Computed values

When Rb3LiBr4 (Pmmn, no. 59) is calculated with r²SCAN+rVV10, the mass density is 3.43 g/cc, the decomposition energy ΔE_d (compound minus competing phases) is 14 meV/atom and the atomization energy per atom is 3.17 eV/atom.
We ran r²SCAN+rVV10 on NaGe3O (R-3m, no. 166) and found that its mass density is 4.51 g/cc, its decomposition energy ΔE_d (compound minus competing phases) is 73 meV/atom and its atomization energy per atom is 4.02 eV/atom.
We ran r²SCAN on cation-ordered orthorhombic ZnTiN2 and found that its mass density is 4.90 g/cc, its decomposition energy ΔE_d (compound minus competing phases) is -57 meV/atom and its atomization energy per atom is 5.00 eV/atom.
We ran r²SCAN on Ga4SnSb3 (I-42m, no. 121) and found that its mass density is 5.48 g/cc, its decomposition energy ΔE_d (compound minus competing phases) is 48 meV/atom, its atomization energy per atom is 2.91 eV/atom and its electronic DOS g(E_F) is 0.33 per eV per atom.
We ran r²SCAN on C54-TiSi2 and found that its mass density is 4.12 g/cc, its decomposition energy ΔE_d (compound minus competing phases) is 24 meV/atom, its atomization energy per atom is 5.19 eV/atom and its electronic DOS g(E_F) is 0.35 per eV per atom. Experiment gives TiSi2 (Fddd) a density of 3.9 g/cm³ (orthorhombic).
When Sr2GeMoO6 (P4/mmm, no. 123) is calculated with r²SCAN+rVV10, the mass density is 6.17 g/cc, the decomposition energy ΔE_d (compound minus competing phases) is 65 meV/atom, the atomization energy per atom is 5.71 eV/atom and the electronic DOS g(E_F) is 0.23 per eV per atom.
We ran r²SCAN on LiZrPdIn (F-43m, no. 216) and found that its mass density is 7.69 g/cc, its decomposition energy ΔE_d (compound minus competing phases) is -53 meV/atom and its atomization energy per atom is 4.08 eV/atom.
We ran r²SCAN on Hf2N (Fd-3m) and found that its mass density is 13.38 g/cc, its decomposition energy ΔE_d (compound minus competing phases) is 112 meV/atom, its atomization energy per atom is 7.09 eV/atom and its electronic DOS g(E_F) is 0.68 per eV per atom.